r²SCAN gives hexagonal Ta6Ba3Si4O26 (space group P-62m, #189) a quadrupole coupling size (Ta) of 1277 MHz, a highest NQR line (Ta) of 274 MHz, a field gradient Vzz (Si) of 0.24 ×10²¹ V/m² and a field gradient's asymmetry (Si) of 0.00. r²SCAN gives monoclinic Sn3GaPt2Ba2 (space group Cm, #8) a bulk modulus of 59 GPa. r2SCAN+U predicts that monoclinic Mn2Ge3O8 (space group C2/m, #12) has a largest spin moment within a sphere of 4.19 μB. r2SCAN+U predicts that K4NiO4 (space group P42/nmc) has an electron mass (in the ab plane) of 12 m_e. r²SCAN gives orthorhombic Zn3AgHf2 (space group Fmmm, #69) an absorption of a small sphere in water (400 to 700 nm) of 17 μm²/μm³ and an absorption of a small sphere in water (700 to 1350 nm) of 5.7 μm²/μm³. r2SCAN+U gives triclinic Na6Cu9P8O32 (space group P-1, #2) an electrons per atom (filled shells, Cu 3d) of 9.2, a band centre from the valence band top (filled shells, Cu 3d) of -3.47 eV, an electrons per atom (filled shells, P 3p) of 1.1, a band centre from the valence band top (filled shells, P 3p) of -5.45 eV, an electrons per atom (filled shells, O 2p) of 5.1 and a band centre from the valence band top (filled shells, O 2p) of -3.27 eV. r2SCAN+rVV10 gives trigonal Mg2RbCs3Br8 (space group P-3m1, #164) a nearest neighbours (Mg–Br) of 2.43 Å, a nearest neighbours (Rb–Br) of 3.18 Å and a nearest neighbours (Cs–Br) of 3.42 Å. r2SCAN+U predicts that tetragonal MnAg2F6 (space group P42/mnm, #136) has a mean Bader basin volume (Ag) of 19.6 Å³, a mean Bader basin volume (Mn) of 6.4 Å³ and a mean Bader basin volume (F) of 14.2 Å³. r2SCAN+SOC predicts that orthorhombic LuSeAt (space group Pmmn, #59) has a valence spin splitting of 0.00 meV, a valence spin splitting coefficient α of 0.00 eV Å, a conduction spin splitting of 0.00 meV and a conduction spin splitting coefficient α of 0.00 eV Å. r2SCAN+U predicts that triclinic GaFeMn2O6 (space group P1, #1) has an electrons per atom (filled shells, Ga 4p) of 0.7, a band centre from the valence band top (filled shells, Ga 4p) of -5.37 eV, an electrons per atom (filled shells, O 2p) of 5.1 and a band centre from the valence band top (filled shells, O 2p) of -4.10 eV. r2SCAN+rVV10 predicts that orthorhombic GaMnBa2Se5 (space group Cmc21, #36) has a nearest neighbours (Ga–Se) of 2.35 Å, a nearest neighbours (Mn–Se) of 2.48 Å and a nearest neighbours (Ba–Se) of 3.20 Å. r²SCAN gives monoclinic Rh3LaAs2 (space group C2/m, #12) a states at the Fermi level of 0.34 per eV per atom. r2SCAN+rVV10 shifted to the HSE06 gap gives monoclinic In2Ag2Te3Se (space group C2, #5) a theoretical onset above band gap of 0.11 eV, an onset of direct absorption at 10 per μm of 2.11 eV, a direct absorption at 589 nm of 9.9 per μm and an efficiency of an ideal solar cell 0.5 μm thick by direct absorption of 28.1 %. r2SCAN+rVV10 gives orthorhombic ordered ZrI0.5Cl2.5 (space group Amm2, #38) a nearest neighbours (Zr–Cl) of 2.53 Å and a nearest neighbours (Zr–I) of 2.86 Å. r2SCAN+rVV10 predicts that Rb3Ac3PuS8 (space group R-3m) has an effective density of valence states at 300 K of 5.4e+19 per cm³, a distance to the next valence band of its spin of 0.02 eV and a distance to the valence top of the other spin of 0.51 eV. r²SCAN predicts that tetragonal La8Ge5S (space group I-4, #82) has a resistivity times mean free path along worst axis of 47.2 ×10⁻¹⁶ Ω m² and a spin polarisation of current of 51 %.